* monoclinic GeHfN8Si3Zr (Pm, #6): DFT-PBEsol (remark: doubtful: the cell and its end members may not have kept one structure) energy of mixing from HfGe2Si3N8 and HfZr2Si3N8 in the Pm structure 12.62 meV/atom